Calculated properties

We ran r²SCAN on Pd3Au2Cd [P4/nmm] and found that its E_form is -0.27 eV atom⁻¹.